Calculated properties

Calculations on a (411) slab of Ag3Sn3Ge2P6 (space group I-43m, #217) with DFT (r2SCAN) (remark: perhaps lowered by a distortion) yield a surface energy of 0.74 J m⁻².
With DFT (r2SCAN), we obtain for the (010) surface of Y15Ag16SbSe32 (space group P1) a surface energy of 0.49 J m⁻².
Calculations on the (0001) surface of Bi2Ta3S6 (space group P63/mcm) with DFT (r2SCAN) yield a surface energy of 0.38 J m⁻².
With DFT (r2SCAN), we obtain for a (201) slab of witherite (BaCO3) a surface energy of 0.48 J m⁻².
With DFT (r2SCAN), we obtain for a (40-1) slab of Ag4TeO5 (space group C2/c, #15) (remark: may be polar) a surface energy of 0.74 J m⁻².
Calculations on the (111) surface of Ti2Ni21B6 (space group Fm-3m) with DFT (r2SCAN) yield a surface energy of 2.48 J m⁻².
With DFT (r2SCAN), we obtain for a (013) slab of ordered Ge0.1875Si0.8125 (space group P1, #1) (remark: may be polar) a surface energy of 1.57 J m⁻².
Calculations on the (100) surface of Gd2B4O9 (space group P-1) with DFT (r2SCAN) yield a surface energy of 0.88 J m⁻².
Calculations on a (01-12) slab of Ag16PdTa15O48 (space group R-3, #148) with DFT (r2SCAN) (remark: perhaps lowered by a distortion) yield a surface energy of 1.08 J m⁻².
With DFT (r2SCAN), we obtain for a (0001) slab of BaAl2O(BO3)2 (space group R32, #155) (different surface termination) (remark: may be polar) a surface energy of 2.22 J m⁻².
Calculations on a (001) slab of TlO(OH) (space group Pmn21, #31) with DFT (r2SCAN) (remark: may be polar) yield a surface energy of 0.71 J m⁻².
Calculations on a (100) slab of PbGa2O5 (space group Cmcm, #63) with DFT (r2SCAN) yield a surface energy of 0.93 J m⁻².